PBEsol ΔSCF on r2SCAN+rVV10 geometries gives a C atom (bonded to O and Co, and to O of the surface) of intact adsorbed CoCp(CO)2 on Ir(111)-(2×2) with 0.25 ML of O in fcc sites (coverage = 0.98/nm2) (remark: not checked against measurements; partly dissociated, with a bond stretched by over 18%; at best metastable, as a reacted form is lower; a bond of the surface opens) a core-level C 1s binding-energy shift (relative to C bonded to O and Co in gaseous CoCp(CO)2, after adding the adsorbate-free surface's work function) of -0.80 eV.